Simulation summary

According to DFT (r2SCAN), Br trapped at a vacancy of Al in Ni2Al3 (P-3m1) (the lowest of the inequivalent Al sites, Br next to 5 Ni and 3 Al) has a smallest ħω of the three localized Br modes in a rigid host lattice of 11 meV, a Br vibrational energy ħω (middle of three modes, frozen host lattice) of 11 meV and a highest of the three localised-mode energies of bromine (frozen host) of 18 meV.